DFT results

formula  theory  remark  hole barrier [eV]
a-Ga0.6La0.4O1.5/4H-SiC  r²SCAN with hybrid band edges  a learned potential made the glass  2.227